tetragonal-phase ZrO$_2$ with space group P42/nmc, clamped to the polar phase's (011) plane at 0% biaxial strain, in its own lowest orientation; r2SCAN+rVV10 (remark: not checked against measurements); calculated energy band gap: 4.7 eV
gas-phase reaction SnCl4(thf) → SnCl4 + THF, thf: tetrahydrofuran; ωB97M(2)//PBE0-D3(BJ) (remark: not checked against measurements); BDE_298: 53.5 kJ mol⁻¹
amorphous organosilicate dielectric (SiCOH) averaging 0.67 methyl groups per silicon atom (simulated as Si$_{27}$C$_{18}$O$_{45}$H$_{54}$), reaction Si-O + HBr → Si-Br + H-O of one molecule with one Si-O bond, at one 1.62 Å bond picked as typical, with the attacked Si bonded to 4 O, and the leaving O to 2 Si at an angle of 139° to the bond; r2SCAN+rVV10 (remark: the glass is a bond-switching model); ZPVE contribution to the reactant-complex energy (w.r.t. the infinitely separated molecule and glass): 0.05 eV; ZPVE contribution to the reaction energy ΔE$_r$ (w.r.t. the gas-phase reactant and guest-free glass): 0.13 eV
amorphous InGaZnO4 (cooled at 3 K/ps), In atom (bonded to 6 O; 3.62 Å from the defect) at interstitial H (charge -1; as H on metal; nearest metals Ga at 1.7 Å, Zn at 1.8 Å, Ga at 2.5 Å, In at 2.9 Å and In at 3.2 Å); r²SCAN (remark: not checked against measurements; a learned potential made the glass; usually not the lowest form at this charge; without the cell's charged background, about 0.2 eV higher per unit of positive charge; with the core hole its sign may differ); In 1s binding energy shift in the initial-state approximation, relative to the In mean in the pristine film: -0.12 eV; change in the atom's initial-state In 1s binding energy on introducing the defect: 0.07 eV
α-cristobalite SiO$_2$(101) surface with a single-silanol density of 4.9 nm⁻², reaction O-Hf(OMe)3* + H2O → O-Hf(OH)(OMe)2* + MeOH (co-reactant's ligand exchange; following O-H* + Hf(OMe)4 → O-Hf(OMe)3* + MeOH; the grafted Hf is bonded to one O and one OH of the surface), 1.63 nm² cell; r2SCAN+rVV10; zero-point vibrational energy (ZPVE) correction to the barrier height, measured from the adsorbed state: -0.10 eV; zero-point vibrational energy (ZPVE) correction to the TS energy, relative to the separated reactants: 0.00 eV; change in zero-point energy on adsorption, before reaction: 0.10 eV; ΔE$_{ZPE}$ of the overall reaction, from separated reactants to separated products: 0.05 eV
the reaction CH3N* → CH3* + N* on Si-terminated CoSi2(111); harmonic transition-state theory on optB88-vdW//rev-vdW-DF2 (remark: the same calculation in rev-vdW-DF2 missed its lab check on barriers; the surface itself rearranges; a lower minimum than the products' lies just after the saddle); 300 °C reverse rate constant per site at unit coverages, log10(k/s⁻¹): -4.5
first transition state in the aqueous cleavage of the Si-N bond of SiH2(NH2)-NHSiH3 (a cluster model of hydrogen-rich nitride or polysilazane) by OH⁻, 3 further explicit waters, etchant at 1 mol/L, associative path; at this point: Si-O forms and H transfer; ωB97M-V/SMD//B3LYP-D4; WBI of the Si–N bond to the leaving group: 0.79; central Si atomic charge (IAO): 1.23 e; q$_{IAO}$(leaving N): -1.18 e; Si-O Wiberg bond order (forming bond): 0.18
reaction IrOBr$_2$(g) → IrOBr(g) + Br(g); ωB97M-V//ωB97X-D3(BJ) (remark: not checked against measurements; includes a large, rough spin-orbit shift); bond cleavage energy at 0 K: 2.51 eV
aniline adsorbed on bare RuAl(110), coverage 1.00 per nm², intact; vdW-DF2 (remark: the same calculation in r2SCAN+rVV10 missed its lab check); energy of adsorption, negative when adsorption is favorable: -0.95 eV
gas-phase reaction AlHI2 → AlHI + I; a collision-limit estimate on ωB97M(2)//PBE0-D3(BJ) with Lindemann falloff (remark: not checked against measurements); lg(k$_{upper}$ / s⁻¹) at 300 °C, 100 Pa of N$_2$: -18.2
wurtzite GaN (space group P63mc), interstitial Ni, charge +2, spin 1, about C3v symmetry, nucleus: Ni with 6 N at 2.08 to 2.33 Å and 6 Ga at 2.29 to 2.63 Å, part of the defect and with the most spin; PBEsol on HSE06 geometries (remark: transition-metal guests' couplings missed their lab check; the orbital term is left out, and may be large); ⁶¹Ni anisotropic hyperfine coupling (A$_∥$ − A$_{iso}$)/2: 4.23 MHz
TaC (tantalum carbide) (space group Fm$\bar{3}$m), cobalt diffusion by exchange with a vacancy, on Ta's site, paired with a vacancy of Ta; HSE06 on r2SCAN geometries (remark: not checked against measurements; a hybrid on so coarse a k-mesh is unreliable in a metal; activation energies built on it missed their lab check); 3D migration barrier: 4.50 eV
m-hafnium oxide, silver substituting for hafnium (AgHf), net spin 0 μB at charge -1 and 1 μB at charge -2; HSE06 (remark: such barriers missed their lab check, and real ones can be far lower); classical electron capture barrier at charge -1 from the configuration coordinate diagram: 1.28 eV; electron capture barrier from Marcus theory (initial charge state -1): 1.20 eV
bond scission of adsorbed CH$_2$C(O)CHC(CH)O that gives CH$_2$C(O)CHC(C)O* and H* on cobalt (0001); RPBE//rev-vdW-DF2 (remark: not checked against measurements); reaction energy for separately adsorbed reactants and products: 0.15 eV
VBr$_2$⁻ + O dissociation channel of isolated VOBr$_2$⁻; ωB97M-V//ωB97X-D3(BJ) (remark: not checked against measurements; unsure, as CCSD(T) disagrees); dissociation energy D_0: 6.80 eV
W (110), bare, reaction MoCp2H2 → MoH(C5H5)2* + H* (MoCp2H2 = bis(cyclopentadienyl)dihydridomolybdenum), 1.13 nm² cell, gas at 10 Pa; transition-state theory on rev-vdW-DF2//r2SCAN+rVV10 (remark: this method missed its lab check on sticking probabilities; assumes that the H is carried off; the adsorbed molecule has a nearly broken bond); log10 of the net rate per site in s⁻¹ at 150 °C, for this reaction in the absence of competing ones: 4.2; log10 of the net rate per site in s⁻¹ at 250 °C, for this reaction in the absence of competing ones: 4.2; log10 of the net rate per site in s⁻¹ at 350 °C, for this reaction in the absence of competing ones: 4.1; log10 of the net rate per site in s⁻¹ at 450 °C, for this reaction in the absence of competing ones: 4.1
gaseous SnMeEt, name: ethyl(methyl)tin; binary-encounter-Bethe (BEB) theory on Hartree-Fock orbitals with an ωB97M-V threshold (remark: not checked against measurements); total electron-impact ionization cross section Q$_{ion}$(8 eV): 0.0598 Å²; total electron-impact ionization cross section Q$_{ion}$(10 eV): 0.785 Å²; total electron-impact ionization cross section Q$_{ion}$(12 eV): 1.72 Å²; total electron-impact ionization cross section Q$_{ion}$(15 eV): 3.15 Å²; total electron-impact ionization cross section Q$_{ion}$(20 eV): 6.30 Å²; total electron-impact ionization cross section Q$_{ion}$(30 eV): 10.3 Å²
interstitial H in a non-crystalline In-Ga-Zn mixed oxide (In:Ga:Zn = 2:3:1 by moles of metal), 174-atom sample no. 5, Fermi level at the conduction band minimum, against ½H2; DD-PBE0 (remark: a learned potential made the glass; not checked against measurements; includes a lasting rearrangement of the glass); minimum E$_{form}$ over sites (q = -1, hydroxyl next to 2 trapped electrons): -0.09 eV
amorphous SiOCN with 11% H (modelled as Si40O40N18C10H14), reaction Si-O + HF → Si-F + H-O of one molecule with one Si-O bond, at one 1.62 Å bond picked as typical, with the attacked Si bonded to 3 O and 1 N, and the leaving O to 2 Si at an angle of 120° to the bond; r2SCAN+rVV10 (remark: this method missed its lab check on reaction energies; the glass is a bond-switching model; the attacked bond doesn't fully break); reaction energy relative to the gas-phase molecule and the pristine glass (negative = exothermic): 0.52 eV
PhNH2 on bare Cu(111), coverage 1.14 per nm², intact; RPA@PBEsol//r2SCAN+rVV10 (remark: this method missed its lab check); energy of adsorption, negative when adsorption is favorable: -0.81 eV
ZrO$_2$:(Ta,N) in the polar Pca2₁ phase, 3.12% cation-site Ta and 1.56% anion-site N, stress-free, one quasi-random Zr31TaO63N cell, uniform polarization reversal with oxygen crossing the cation planes, through Pbcm; PBEsol (remark: not checked against measurements); polarization reversal barrier: 133.1 meV per formula unit; relative energy of the reversed state (initial state = 0, dopants not redistributed): 3.2 meV per formula unit; spontaneous polarisation along c, taken as half the switched charge: 66.2 μC/cm²
amorphous indium gallium oxide with an atomic In:Ga ratio of 3:1, O vacancy (charge +1; the missing O was bonded to 3 In and 1 Ga; nearest metals Ga at 1.9 Å, In at 2.1 Å, In at 2.4 Å, In at 2.5 Å and In at 3.7 Å); r²SCAN (remark: not checked against measurements; a learned potential made the glass; this form is never the stable one in HSE06); rms width of the whole ESR spectrum from In, Ga and H hyperfine coupling: 61.4 mT; second-moment width √M$_2$ of the full In, Ga and H ESR hyperfine envelope omitting the nucleus with the largest share of M$_2$: 43.7 mT; unpaired-spin participation ratio relative to the cell size (about 180 atoms): 0.059
V_O with 2 added H near the a-HfO$_2$/a-In$_2$O$_3$ interface, 0.6 Å into the amorphous In2O3 from interface 1; HSE06 (remark: one site in one model; the passivant doesn't stay bonded at the defect); total spin magnetic moment (q = +4): 0.00 μ_B
benzene adsorbed on bare monoclinic WO3(001), coverage 0.92 per nm², intact; r2SCAN+rVV10; Q$_{Bader}$(adsorbate), net: 0.07 e; vacuum level shift upon adsorption: -0.28 eV
HCl adsorbed on AlN(0001) with NH$_2$ on 3/4 of the top Al atoms and NH$_3$ on the remaining 1/4, coverage 1.00 per nm², reacted: split into Cl (unbound) and H (on N), 1 Cl-H bond opened; HSE06-D3//r2SCAN+rVV10 (remark: not checked against measurements; the slab has an unscreened polarization field; other products may be lower); reactive adsorption energy relative to the gas-phase molecule (negative = exothermic): -1.25 eV
Al$_2$O$_3$ (alumina) (space group R$\bar{3}$c), corundum-type structure, in biaxial tension in (10-10), equal strains in the plane, free along its normal; r²SCAN (remark: not checked against measurements; approximate; only a few wavevectors were tested); elastic-instability-limited theoretical strength (true stress): 31.9 GPa; equibiaxial engineering strain at the onset of instability: 8.0 %
MFM capacitor of P4mm-phase PbZr$_{0.5}$Ti$_{0.5}$O$_3$ (001) with its O-terminated RuO$_2$(101) top and bottom electrodes shorted, 11 cation planes thick, ending in PbO, ordered alloy, rutile RuO2 strained to fit the film, single domain; spin-polarized r2SCAN+rVV10 on geometries relaxed without spin (remark: the same calculation in r2SCAN+rVV10 missed its lab check; the electrode is strained by up to 5.5%; an interface reacted; includes any change in the interface's bonding); electron barrier change ΔΦ$_n$ upon polarization switching (away from the electrode minus toward it): 0.86 eV
surface reaction Rh(CH$_2$CHCH$_2$)(CO)$_2$* + O* ⟶ Rh(CH$_2$CHCH$_2$)(CO)* + CO$_2$* on the Rh(211) slab; harmonic transition-state theory on rev-vdW-DF2 (remark: this method missed its lab check on barriers; the saddle is only one stage's, and another may be higher; DFT didn't follow the whole path); log10 of the forward rate constant in s⁻¹ at 200 °C, per site at unit coverages: -2.9; log10 of the forward rate constant in s⁻¹ at 300 °C, per site at unit coverages: -0.2; log10 of the forward rate constant in s⁻¹ at 400 °C, per site at unit coverages: 1.8; 300 °C reverse rate constant per site at unit coverages, log10(k/s⁻¹): 2.8
surface reaction Mo(CH$_2$CHCHCH$_2$)$_2$* + O* ⟶ Mo(CH$_2$CHCHCH$_2$)(CH$_2$CHCCH$_2$)* + OH* on the Mo(110) slab; harmonic transition-state theory on optB88-vdW//rev-vdW-DF2 (remark: the same calculation in rev-vdW-DF2 missed its lab check on barriers; the barrier may be far too high, as the path may not begin at the reactant's lowest pose); log10 of the forward rate constant in s⁻¹ at 200 °C, per site at unit coverages: -4.4; log10 of the forward rate constant in s⁻¹ at 300 °C, per site at unit coverages: -1.3; log10 of the forward rate constant in s⁻¹ at 400 °C, per site at unit coverages: 0.9; 300 °C reverse rate constant per site at unit coverages, log10(k/s⁻¹): 6.3
the gas-phase dissociative ionization e⁻ + HfCpH3 → HfCpH2 + H⁺ + 2 e⁻; r2SCAN-D4//ωB97X-D3(BJ) (remark: not checked against measurements); 0 K thermochemical threshold energy: 16.86 eV
CH$_3$I_ads on ruthenium (0001); rev-vdW-DF2 (remark: this method missed its lab check on binding energies); ΔG of adsorption at 200 °C and a pressure of 10 Pa, harmonic adsorbate model: -0.18 eV; ΔG of adsorption at 300 °C and a pressure of 10 Pa, harmonic adsorbate model: 0.04 eV; ΔG of adsorption at 400 °C and a pressure of 10 Pa, harmonic adsorbate model: 0.26 eV
the aqueous cleavage of the Y-O bond of Y(OH)F(H2O)-OY(OH)2(H2O) (a cluster model of Y2O3) by HF, 3 further explicit waters, etchant at 1 mol/L, a path on which the metal first binds the new group; r2SCAN-D4/SMD//B3LYP-D4 (remark: this method missed its lab check; includes the metal's uptake of water; the metal may hold too few waters; forms with a further bridge, which can be much lower, were left out); ΔG(separated reactants → reactant complex) at 25 °C: -105.1 kJ mol⁻¹; ΔG$_{TS1}$ relative to the sum of the isolated reactants (Y–F bond making, T = 25 °C): -69.2 kJ mol⁻¹; Gibbs free energy of the first intermediate (bond intact, new non-water ligand on the metal) relative to the separated reactants at 25 °C: -126.3 kJ mol⁻¹; Gibbs free energy of the second intermediate (bond intact, new non-water ligand on the metal) relative to the separated reactants at 25 °C: -86.7 kJ mol⁻¹; free energy at 25 °C of the third activated complex (cleavage of the Y-O bond) with the separated reactants taken as zero: -87.6 kJ mol⁻¹; ΔG of the product complex vs. separated reactants (25 °C): -97.9 kJ mol⁻¹